In experiments on PbO2 (Pbcn), the formation enthalpy is -265.8 kJ/mol, or -0.9183 eV/atom (α, 298 K). We ran GGA-PBEsol on scrutinyite (plumbic oxide) and found that its ΔEf is -0.88 eV atom⁻¹.